Calculated properties

When La3Ag2In9 in Immm is calculated with r2SCAN, the CIELAB lightness is 81, the a* is 0.00, the colour coordinate b* is 0.00 and the C* is 0.00.